Computed values

a free-standing (011) film of 5 cation layers cut from non-polar orthorhombic (Pbcn) ZrO2, indexed on a 5.0 × 5.6 × 5.2 Å cell, bare; r2SCAN+rVV10 (remark: not checked against measurements; the Pbcn crystal isn't quite a minimum; it may have no barrier to the lower form; only metastable); spacing between cation layers 1 and 2 (counted from the surface, mean of both faces): 1.772 Å; spacing between cation layers 2 and 3 (counted from the surface, mean of both faces): 1.938 Å